Calculated properties

tetragonal O6 Sn1 Sr2 Ti1 [No. 123] was studied in HSE06, where its calculated band gap equals 4.48 eV.
Within PBE, tetragonal ordered BaZr₀.₅Ti₀.₅O₃ [No. 123] (+0.75% (001) biaxial strain) (remark: doubtful) is found to have a hole mass (harmonic mean over directions) of 1.337 m_e.
hexagonal TiB₂ was studied in PBEsol, where its lowest optical phonon at the zone centre (negative if imaginary) equals 525.5 cm⁻¹.
B2AsSb [R3m] was studied in PBEsol, where its energy of formation equals 0.24 eV per atom.